formula	case	theory	Ce charge in Knizia's intrinsic atomic orbital scheme [e]	IAO charge per coordinated F (avg.) [e]	IAO charge per coordinated H2O (avg.) [e]	charge of the most positive hydrogen atom in the intrinsic atomic orbital basis [e]	spin population ρ<sub>s</sub>(Ce)
aqueous [CeF3(H2O)4]	distorted pentagonal bipyramidal, doublet	ωB97M-V/SMD//B3LYP-D4 with no outer waters	1.41	-0.62	0.11	0.426	1.01